[r²SCAN+rVV10] parallel bilayer of InSe with its upper layer shifted 1/6 of the cell's long diagonal from AbbA AbbA stacking, under a vertical pressure of 1 GPa, sites lettered from the bottom, anions in capitals, AbbA BccB is at 1/3 (remark: not checked against measurements): energy (enthalpy) relative to AbbA BccB stacking = 90.79 meV per unit cell, distance from the top atomic plane of the lower layer to the bottom atomic plane of the upper layer = 3.336 Å, electrostatic potential difference (vacuum above minus vacuum below) = 0.9 mV